Hg1 Mo5 O32 Ta1 Y9 (P2, monoclinic) was studied in r²SCAN, where its G-modulus equals 47 GPa and its Young's modulus E equals 125 GPa.